Task: estimate the r2SCAN ΔSCF on r2SCAN+rVV10 geometries result for a surface Ti atom (bonded to 5 N, and to Cl of the adsorbate; 0.1 Å above the adsorbate-free surface's top heavy atom; one of 2 alike) beside reacted Cl2 (split into 2 × Cl (on Ti)) on bare TiN (100) substrate (coverage = 0.86/nm2) (remark: its lab check passed, but had no case like this; other products may be lower).
Answer: binding energy offset of the titanium 2p3/2 photoemission peak from the substrate's own peak 0.62 eV, initial-state component of the Ti 2p3/2 binding energy shift with respect to the substrate line 0.69 eV and relaxation contribution to the Ti 2p3/2 chemical shift with respect to the substrate peak -0.07 eV

Q: What does PBEsol ΔSCF on r2SCAN+rVV10 geometries give for a surface Ti atom (bonded to 8 Si, and to Cl of the adsorbate; 0.1 Å above the adsorbate-free surface's top heavy atom) beside intact adsorbed HfCl4 on bare C54-TiSi2(001) (coverage 0.64 per nm²) (remark: its lab check passed, but had no case like this; the thin slab distorts; the surface is metastable, as it has a lower form; partly dissociated, with a bond stretched by over 18%)?
A: The binding energy offset of the titanium 2p3/2 photoemission peak from the substrate's own peak is 0.70 eV.